Calculated properties

Within r²SCAN, NdMg$_5$Cu$_2$ (Cmcm, #63) (remark: 4f moments left out) is found to have a net magnetic moment of 0.00 μB per atom. Within r²SCAN+U, CoFe$_5$O$_8$ (F$\bar{4}$3m, #216) is found to have a net magnetic moment of 0.93 μB per atom.